DFT results

TiAl2 (Fm-3m) by LDA -> density of states within about 0.2 eV of the Fermi level 0.651 states/eV per atom, mean Fermi velocity 4.342 10⁵ m/s
NiAs-type SnCu by r2SCAN -> density of states within about 0.2 eV of the Fermi level 0.314 states/eV per atom, mean Fermi velocity 11.57 10⁵ m/s